Computed values

formula, case, theory, remark, "outward translational energy of desorbed GaO(OH) (estimated, 19.68 eV recoil) [eV]"
rearranged form of amorphous InGaZnO4 with OH, "recoil ejection of Ga(OH) from the surface, center-of-mass impulse on Ga(OH) along the outward normal, with its Ga atom 2.48 Å below the highest atom and 3 Ga-O bonds to the substrate, cell area 1.16 nm², T = 0 K", r2SCAN molecular dynamics, not checked against measurements; a learned potential made the glass, 5.99